{"compound": "GeSb2S2Te2", "space_group": "R3m, No. 160", "system": "+3% biaxial strain parallel to (0001)", "method": "DFT (r2SCAN)", "calculated bandgap [eV]": 0.6}